Computed values

| Compound | Space group | Case | Method | Result |
|---|---|---|---|---|
| CsCuO | Pnma, #62 | temperature: 600, bands: hse06, carriers: holes, doping: 19 | strained cells' stresses (r2SCAN+U) | longitudinal modulus C_L as entered in AMSET 36 GPa |
| CsSH | I4/m | - | G0W0@r2SCAN | minimum direct gap from r²SCAN-based G₀W₀ 6.03 eV; energy of the minimum direct gap above E_g in r²SCAN-based G₀W₀ 0.00 eV |
| silver zinc tin sulfide | I-4, #82 | - | DD-r2SCANH with spin-orbit coupling | difference between the lowest direct and fundamental band gaps (E_dir − E_g) in DD-r2SCANH 0.00 eV |
| ordered Mg0.25Hg0.25Cd0.5S | I-42m, #121 | - | r2SCAN+rVV10 | lattice contribution to the thermal conductivity along a at 300 K (Boltzmann transport, r2SCAN functional) 2.10 W/m·K; b-axis κ_l at T = 300 K obtained by solving the BTE with the r²SCAN functional 2.10 W/m·K; lattice thermal conductivity along [001] at 300 K obtained by solving the BTE with r2SCAN force constants 1.64 W/m·K; phonon mean free path at 50% cumulative lattice thermal conductivity at 300 K (BTE, r2SCAN) 28.5 nm; lattice contribution to the thermal conductivity at 300 K (directional average, single isotope per element, r2SCAN + BTE) 1.98 W/m·K; four-phonon contribution to the total scattering rate of heat-carrying phonons at 300 K (BTE, r2SCAN) 34.7 % |